Crystal  System  Theory  Remark  Result
the aqueous reaction HF + H10O7Si5 (SMILES O[Si]1(O)O[SiH2]O[SiH2]O[SiH2]O[SiH2]O1) → SiF(OH)2(OSiH2OSiH2OSiH2OSiH2OH)  undissociated molecules at 1 mol/L in pure water, no explicit solvent  ωB97M-V/SMD//B3LYP-D4  checked against only a few measurements; the continuum hydrates HF too weakly  Gibbs free energy of reaction at 25 °C -9.8 kJ mol⁻¹; reaction energy (electronic, no ZPE or thermal corrections) -48.4 kJ mol⁻¹
the aqueous reaction HF + Si(OH)3(OAs(OH)2) → As(OH)3 + SiF(OH)3  undissociated molecules at 1 mol/L in pure water, no explicit solvent  ωB97M-V/SMD//B3LYP-D4  checked against only a few measurements; the continuum hydrates HF too weakly  Gibbs free energy of reaction at 25 °C -41.3 kJ mol⁻¹; reaction energy (electronic, no ZPE or thermal corrections) -22.5 kJ mol⁻¹
the aqueous reaction Br2 + Ge(OH)2(SiH3)2 → GeBr(OH)2(SiH3) + SiH3Br  undissociated molecules at 1 mol/L in pure water, no explicit solvent  ωB97M-V/SMD//B3LYP-D4  checked against only a few measurements  Gibbs free energy of reaction at 25 °C -274.4 kJ mol⁻¹; reaction energy (electronic, no ZPE or thermal corrections) -275.5 kJ mol⁻¹
solution-phase reaction Cl₂ + In(OH)₂(AsH₂)(H₂O) → AsH₂Cl + InCl(OH)₂(H₂O) (solvent: water)  non-ionized species at 1 mol·L⁻¹ in pure water, solvent not modeled explicitly  ωB97M-V/C-PCM//B3LYP-D4  checked against only a few measurements  Gibbs free energy of reaction at 25 °C -249.9 kJ mol⁻¹
reaction H₂O + [SiH₂(BH₃)(SiH₂OH)]⁻ → SiH₂(OH)₂ + [SiH₃(BH₃)]⁻ in aqueous solution  non-ionized species at 1 mol·L⁻¹ in pure water, solvent not modeled explicitly  PBE0-D3(BJ)/SMD//B3LYP-D4  checked against only a few measurements  Gibbs free energy of reaction at 25 °C -93.5 kJ mol⁻¹
reaction in water with reactants H₃PO₄ and InCl₂(PH₂)(H₂O) and products P(O)(OH)₂(OInCl₂(H₂O)) and PH₃  non-ionized species at 1 mol·L⁻¹ in pure water, solvent not modeled explicitly  LC-ωPBE-D3(BJ)/SMD//B3LYP-D4  checked against only a few measurements  Gibbs free energy of reaction at 25 °C -14.6 kJ mol⁻¹
solution-phase reaction SiF(NHSiH₃)₃ + H₂O₂ → SiH₃(NH₂) + SiF(OOH)(NHSiH₃)₂ (solvent: water)  non-ionized species at 1 mol·L⁻¹ in pure water, solvent not modeled explicitly  PBE0-D3(BJ)/SMD//B3LYP-D4  checked against only a few measurements  Gibbs free energy of reaction at 25 °C -4.7 kJ mol⁻¹
the aqueous reaction H2O + Si(OH)(OSiH3)2(NHSiH3) → SiH3(NH2) + Si(OH)2(OSiH3)2  undissociated molecules at 1 mol/L in pure water, no explicit solvent  ωB97M-V/C-PCM//B3LYP-D4  checked against only a few measurements  Gibbs free energy of reaction at 25 °C -40.8 kJ mol⁻¹
solution-phase reaction HCl + Si(OH)₃(OSiF₃) → SiF₃Cl + Si(OH)₄ (solvent: water)  non-ionized species at 1 mol·L⁻¹ in pure water, solvent not modeled explicitly  ωB97M-V/C-PCM//B3LYP-D4  checked against only a few measurements  Gibbs free energy of reaction at 25 °C 37.7 kJ mol⁻¹
the aqueous reaction CH3COOH + Si(NH2)3(N(SiH3)2) → Si(NH2)3(OC(O)(CH3)) + SiH3(NHSiH3)  undissociated molecules at 1 mol/L in pure water, no explicit solvent  LC-ωPBE-D3(BJ)/SMD//B3LYP-D4  checked against only a few measurements  Gibbs free energy of reaction at 25 °C -21.5 kJ mol⁻¹
the aqueous reaction CH3C(O)OOH + SiH(SiH3)(OSiH3)2 → CH3COOH + SiH(OSiH3)3  undissociated molecules at 1 mol/L in pure water, no explicit solvent  r²SCAN-D4/SMD//B3LYP-D4  checked against only a few measurements  Gibbs free energy of reaction at 25 °C -534.7 kJ mol⁻¹
reaction producing InF(OH)₂(H₂O) plus Zn(OH)₂(H₂O)₂ from Zn(OH)(OIn(OH)₂(H₂O))(H₂O)₂ and HF in aqueous medium  non-ionized species at 1 mol·L⁻¹ in pure water, solvent not modeled explicitly  r²SCAN-D4/SMD//B3LYP-D4  checked against only a few measurements; the continuum hydrates HF too weakly  Gibbs free energy of reaction at 25 °C 21.6 kJ mol⁻¹